Computed values

1. Te2SeO7 in Pmn21, sheet, 1 layer: r2SCAN+D3(BJ) VBM depth below vacuum 8.50 eV
2. CoPt3Ni2 in Cmmm, (010) surface, 5.7 Å film: PBEsol+SOC E_vac − EF 5.35 eV